gas-phase dipolar dissociation e⁻ + BH → B⁺ + H⁻ + e⁻ by B2GP-PLYP-D3(BJ)//ωB97X-D3(BJ) (remark: not checked against measurements) -> 0 K thermochemical limit for the reaction 11.35 eV
OH-terminated a-InGaZnO$_{4}$ with 6.9 HF/nm² adsorbed (rearranged structure), removal of one surface atom as InF3(g), 1.16 nm² cell by r2SCAN+rVV10 (remark: not checked against measurements; a rebuilt layer, which a real surface needn't reach; an upper bound; one patch of a glass that a learned potential made) -> lowest removal energy found among the sites, with any ligands supplied by the surface 5.53 eV
amorphous Si$_{3}$N$_{4}$ surface with 4.3 NH$_{2}$ nm⁻² and 4.3 NH nm⁻², tetrakis(tert-butoxo)hafnium adsorbed on a full inhibitor layer of butanal (bound by butanal → C4H8O*; 0.9 per nm²), 1.16 nm² cell, gas at 10 Pa by transition-state theory on rev-vdW-DF2//r2SCAN+rVV10 (remark: not checked against measurements; crowded by its periodic images; one patch of a glass that a learned potential made; the slab has a lower form; with estimated vibrations) -> lg θ$_{eq}$ for molecular adsorption at 250 °C, with no reactions considered -6.1
gas-phase reaction Cd(OMe)2 → Cd(OMe) + OMe by PBE0-D3(BJ) (remark: not checked against measurements) -> reaction enthalpy for bond cleavage at 298 K 249.5 kJ/mol, molar reaction entropy Δ_rS_m at 298 K and 1 bar 161 J/(mol K)
gaseous AsOI, name: iodooxoarsenic by ωB97M-V without VV10//ωB97X-D3(BJ) (remark: not checked against measurements) -> electronic contribution to the mean static polarizability 10.3 Å³
bare Mo(110) slab, MoO2Cl2 adsorbed on a full inhibitor layer of butylamine (bound by BuNH2 → C4H10N* + ½ H2; 5.9 per nm²), less one molecule per cell,, 1.54 nm² cell by transition-state theory on r2SCAN+rVV10 (remark: not checked against measurements; it binds more strongly between the inhibitors; the adsorbed precursor is ionized, so this holds only at about one per cell; with estimated vibrations) -> Arrhenius activation energy for molecular desorption (400 °C) 0.83 eV, base-10 logarithm of the Arrhenius A factor for non-dissociative desorption in s⁻¹ at 400 °C 16.4, log10 k$_{des}$ (k$_{des}$ in s⁻¹) for desorption of the intact molecule at 250 °C 8.4, log10 k$_{des}$ (k$_{des}$ in s⁻¹) for desorption of the intact molecule at 400 °C 10.2, log10 k$_{des}$ (k$_{des}$ in s⁻¹) for desorption of the intact molecule at 550 °C 11.3
Si(100)-(2×1) surface with all dimers doubly occupied by Cl (one per dimer atom), one impact of a neutral 50 eV Ar atom, incident along the normal, aimed at a point 0.1 Å from the highest atom, which is Cl, on a line that passes 0.10 Å from Cl 1.9 Å above the top and 0.67 Å from Si at the top, slab at 0 K, depths below the host's highest atom, negative above it by r2SCAN molecular dynamics (remark: one trajectory, not a mean) -> distance between the projectile and the closest atom at time 54.7 fs 3.45 Å, distance between the projectile and the closest atom at time 92.1 fs 3.14 Å, distance between the projectile and the closest atom at time 133.7 fs 3.16 Å, distance between the projectile and the closest atom at time 173.9 fs 3.44 Å, distance between the projectile and the closest atom at time 215.9 fs 3.87 Å
an N vacancy near the interface of SiO2 on Si3N4, 2.4 Å into the amorphous Si3N4 from interface 2, at a site bonded to 3 Si by HSE06 (remark: one site in one model) -> total spin magnetic moment (q = 0) 1 μB, R$_{min}$(Si-Si) across the vacancy (charge 0) 2.51 Å, peak single-atom spin from Hirshfeld population analysis, on Si, in the 0 charge state 0.29 μB
amorphous SiO2 with 1.4 free OH per nm², etch step (*O)3SiF + HF(g) + HF(g) → (*O)2SiF2 + *OH + HF(g) (HF breaking the Si-O back bond, with a second HF as the proton's relay), at the Si that starts bonded to F at 1.58, O at 1.63, O at 1.63 and O at 1.65 Å, whose 1.65 Å bond breaks, 1.45 nm² cell by HSE06-D3(BJ)//r2SCAN+rVV10 with a ωB97M-V cluster correction (remark: not checked against measurements; one patch of a glass that a learned potential made; one site of one small amorphous model; other bonds change too; the surface is metastable, as it has a lower form) -> ΣE(isolated products) − ΣE(isolated reactants) -2.03 eV, final-state energy relative to the separated reactants (products still adsorbed) -2.49 eV, energy required to desorb the volatile reaction product 0.47 eV
the gas-phase dissociative electron attachment e⁻ + SnCl2(SMe2) → SnCl(SMe2) + Cl⁻ by B2GP-PLYP-D3(BJ)//ωB97X-D3(BJ) (remark: not checked against measurements) -> 0 K thermochemical limit for the reaction 0.51 eV
substrate-free film of 8 cation planes cut parallel to (100) from a halite-type MgO crystal (Fm-3m), 2×2 cell, with 2 NH3 taken up on each face per 35 Å² cell by one-shot HSE06 on r2SCAN+rVV10 orbitals and geometries (remark: not checked against measurements) -> specific surface energy (mean of both faces, relative to the crystal and free NH3 at 0 K) 0.69 J/m², energy relative to the bulk rock salt (Fm-3m) phase and free NH3 at 0 K 93.6 meV per cation, adsorption energy per NH$_{3}$ relative to the bare film (negative if favorable) -0.323 eV
the gas-phase ligand exchange ScCl3 + Al(C2H5)3 → Sc(C2H5)Cl2 + Al(C2H5)2Cl by collision-limit rate theory on r2SCAN-D4//ωB97X-D3(BJ) (remark: not checked against measurements; no saddle was found, and the real rate may be far lower; the pair may be trapped as a complex) -> upper bound on log10(k$_{∞}$/cm³ molecule⁻¹ s⁻¹) at 100 °C -11.4, upper bound on log10(k$_{∞}$/cm³ molecule⁻¹ s⁻¹) at 200 °C -10.8, upper bound on log10(k$_{∞}$/cm³ molecule⁻¹ s⁻¹) at 300 °C -10.4, upper bound on log10(k$_{∞}$/cm³ molecule⁻¹ s⁻¹) at 400 °C -10.1
amorphous gallium zinc oxide (Ga:Zn = 5:1 in atomic ratio) with interstitial hydrogen, 174-atom sample no. 1 by DD-PBE0 + transition-state theory with r2SCAN prefactors (remark: a learned potential made the glass; the activation energy is too high, to judge by measurements) -> trap-limited defect diffusivity at 100 °C as log10(D in cm²/s), E$_{F}$ at the CBM, trapping in charge state -1 -26.0, trap-limited defect diffusivity at 200 °C as log10(D in cm²/s), E$_{F}$ at the CBM, trapping in charge state -1 -20.7, trap-limited defect diffusivity at 300 °C as log10(D in cm²/s), E$_{F}$ at the CBM, trapping in charge state -1 -17.2, trap-limited defect diffusivity at 400 °C as log10(D in cm²/s), E$_{F}$ at the CBM, trapping in charge state -1 -14.8
Co bulk crystal (P63/mmc), etch reaction Co(s) + 2 Htfac(g) → Co(tfac)2(g) + H2(g) (tfac = trifluoroacetylacetonate) by rev-vdW-DF2//r2SCAN+rVV10 (remark: only r2SCAN+rVV10 has a lab check's verdict; another spin state is close in energy) -> energy change of the overall reaction per etched atom 1.07 eV
Cu (Fm-3m), cleavage through a sheet of As on Cu sites in the (111) plane, 4.52 As per nm² or 1 per 4 primitive cells of the plane, neutral cell, cut between atomic planes 2.06 Å apart by r2SCAN -> unrelaxed separation energy at an opening displacement of 0.25 Å 0.210 J/m², unrelaxed separation energy at an opening displacement of 0.45 Å 0.526 J/m², unrelaxed separation energy at an opening displacement of 0.65 Å 0.850 J/m², unrelaxed separation energy at an opening displacement of 0.9 Å 1.209 J/m², unrelaxed separation energy at an opening displacement of 1.4 Å 1.711 J/m², unrelaxed separation energy at an opening displacement of 2.2 Å 2.081 J/m²
gaseous MoO3⁻, doublet, anion of: molybdenum trioxide by ωB97X-D3(BJ) -> mode 1 harmonic frequency (6 modes sorted low to high) 142 cm⁻¹, mode 2 harmonic frequency (6 modes sorted low to high) 317 cm⁻¹, mode 3 harmonic frequency (6 modes sorted low to high) 321 cm⁻¹, mode 4 harmonic frequency (6 modes sorted low to high) 942 cm⁻¹, mode 5 harmonic frequency (6 modes sorted low to high) 942 cm⁻¹, mode 6 harmonic frequency (6 modes sorted low to high) 974 cm⁻¹
amorphous multicomponent oxide with In, Ga and Zn cations in a mole ratio of 5:1:6, O atom (bonded to 2 In and 2 Zn; 3.02 Å from the defect) at an O vacancy (charge +2; the missing O was bonded to 3 In and 1 Zn; nearest metals In at 2.4 Å, In at 2.5 Å, Zn at 2.7 Å, In at 2.9 Å and Zn at 3.1 Å) by r2SCAN (remark: such values missed their lab check; a learned potential made the glass) -> electric quadrupole coupling constant C_Q of the O-17 nucleus -2.83 MHz, η$_{Q}$ 0.76
charge-compensated Gd-doped tetragonal ZrO$_{2}$ (P42/nmc) with Gd on 12.5% of cation sites and vacancies on 3.12% of O sites, clamped to the polar phase's (111) plane at 0% biaxial strain, in its own lowest orientation, one quasi-random Zr28Gd4O62 cell by r2SCAN+rVV10 (remark: not checked against measurements; the tetragonal cell is distorted, and is tetragonal only on average) -> smallest pseudocubic lattice constant 5.158 Å, b$_{pc}$ (a$_{pc}$ ≤ b$_{pc}$ ≤ c$_{pc}$) 5.164 Å, longest pseudocubic lattice parameter 5.166 Å
gas-phase reaction Co(hfac)3 → Co(hfac)2 + hfac, hfac: hexafluoroacetylacetonato by r2SCAN-D4//PBE0-D3(BJ) (remark: not checked against measurements; the functionals disagree widely) -> reaction enthalpy for bond cleavage at 298 K 270.3 kJ/mol
amorphous multicomponent oxide with In, Ga and Zn cations in a mole ratio of 1:3:2, O atom (bonded to 3 Zn; to 1 Ga and 3 Zn without the defect; 2.33 Å from the defect) at an O vacancy (charge +2; the missing O was bonded to 1 Ga and 2 Zn; nearest metals Zn at 2.4 Å, Zn at 2.6 Å, Ga at 2.8 Å, Ga at 3.4 Å and Ga at 3.4 Å) by LAK on r2SCAN geometries (remark: such values missed their lab check; a learned potential made the glass) -> electric quadrupole coupling constant C_Q of the O-17 nucleus 5.17 MHz
F⁻ + IrOF⁺ ion-pair channel of gas-phase IrOF$_{2}$ under electron impact by r2SCAN-D4//ωB97X-D3(BJ) (remark: not checked against measurements) -> 0 K thermochemical limit for the reaction 10.88 eV
Al/Ta co-substituted Pca2₁ HfO$_{2}$ (Al on 3.12% of cation sites, Ta on 3.12% of cation sites), stress-free, one quasi-random Hf30AlTaO64 cell, uniform polarization reversal with oxygen crossing the cation planes, through Pbcm by PBEsol (remark: the same calculation in r2SCAN+rVV10 missed its lab check; real films switch at far lower fields) -> E$_{c}$,int from the path's maximum slope, forward direction 16.7 MV/cm, theoretical intrinsic coercivity from the steepest slope of the polarization-reversal path, backward 16.1 MV/cm
m-ZrO$_{2}$ (010) slab in vacuum (P21/c, 6 cation layers), at +3% biaxial strain, bare by r2SCAN+rVV10 (remark: the same calculation in HSE06 missed its lab check; the k-mesh can miss a band edge) -> IE from the bulk valence band edge (two-face mean) 8.11 eV
Ta$_{4}$N$_{3}$ (I4/mmm, no. 139), dissolved Ru, an ordered alloy, rich limits set by the pure elements or spontaneous vacancies, ignoring other compounds by RPBE on r2SCAN geometries (remark: not checked against measurements; this route is in doubt) -> Q$_{int}$ (equilibrium, Ta-rich, from the most stable site) 6.44 eV, Q$_{int}$ (equilibrium, N-rich, from the most stable site) 6.53 eV